Task: estimate the r2SCAN result for LiAg4Cu (space group Amm2, #38).
Answer: mass density 8.670 g/cc, mean nearest-neighbour distance 2.777 angstrom, unit cell dimension a 4.544 angstrom, lattice parameter b 2.858 angstrom, lattice parameter c 14.80 angstrom and average bond length from Ag to its 12 closest atoms 2.835 angstrom

Task: estimate the SevenNet-0 (machine-learned potential) result for Co3NiCu6 (space group C2, #5).
Answer: G_Hill 43.87 GPa, aggregate Young's modulus Y (VRH) 120.5 GPa, maximum phonon frequency at Γ (simulation cell) 253.1 1/cm, excess enthalpy over a mechanical mixture of Immm Co2Cu3 and Immm Ni2Cu3 15.67 meV/atom, Voigt-Reuss-Hill Poisson ratio ν_VRH 0.373 and v_L (polycrystal) 4.900 km s⁻¹

Task: estimate the HSE06 result for Bi substituting for As in Sr2CaNAs (space group Imma) (1 in 8).
Answer: calculated largest eigenvalue gap in the neighborhood of the Fermi level 1.035 eV and calculated E_LUMO − E_HOMO 1.035 eV

Task: estimate the WC result for InAl2P3 (space group Cc, #9).
Answer: directionally averaged hole effective mass (harmonic mean) 0.295 m0